We ran DFT-PBEsol on Cr substituting for Ti in ZrTiMoCu (F-43m) (1 in 8) (remark: doubtful) and found that its total spin moment m_s of the cell is 2.448 μB. We ran DFT-r2SCAN on Zr2Ta2MoC5 (C2/m, no. 12) and found that its lattice parameter a is 5.553 Å, its b is 3.206 Å and its unit-cell edge length c is 13.18 Å. When Be2Cu4SnGeS8 (C2, no. 5) is calculated with PET-MAD-S 1.6 (machine-learned potential), the Voigt–Reuss–Hill shear modulus is 36.18 GPa, the Young's modulus (Voigt–Reuss–Hill average) is 94.05 GPa, the frequency of the highest optical mode at Γ in the computed cell is 537.2 cm⁻¹, the enthalpy of mixing ΔH_mix from the I-4 end members BeCu2GeS4 and BeCu2SnS4 is 4.644 meV atom⁻¹, the ν_VRH is 0.300 and the isotropic aggregate V_P is 5.484 km s⁻¹. We ran MACE-MPA-0 (machine-learned potential) on a neutral Si-on-Mg antisite (SiMg) in MgNiSi3 (I4mm, no. 107) (supercell size: 25 atoms, reference: pure elements) and found that its formation energy is 1.50 eV. When Si incorporated on the O sublattice (SiO) in cubic SrTiO3 (Pm-3m, no. 221) (1-in-24 replacement) is calculated with DFT-r2SCAN, the substitutional energy is 11.82 eV. We ran DFT-PBEsol on Pd2SeS (P42) and found that its mean atomic volume is 18.2 A^3/atom. We ran DFT-PBEsol on Sc2CuAl (P4/mmm, no. 123) and found that its elastic stiffness constant C33 is 116.9 GPa, its elastic stiffness constant C44 is 73.45 GPa and its ν_VRH is 0.271. We ran rVV10 on Gd incorporated on the Ta sublattice (GdTa) (site 1 of 2) in 6R-TaS2 (R3m, no. 160) (1-in-8 replacement) and found that its density of states N(E) averaged over approximately E_F ± 0.4 eV is 0.469 states/eV per atom and its spin polarization near E_F is -0.36 %.